(001)-oriented polar orthorhombic ZrO2 (space group Pca2_1) between short-circuited (110)-oriented molybdenum electrodes, thickness 8 cation planes, bcc Mo matched in-plane to the film, ideal abrupt single-domain model, P measured from the cubic fluorite reference, per outermost cation at the top interface 1/2 O taken out and 1/2 F put in, P directed at the top interface by PBEsol on r2SCAN+rVV10 geometries (remark: not checked against measurements) -> shift in the top-electrode electron injection barrier, referenced to the stoichiometric interface 0.20 eV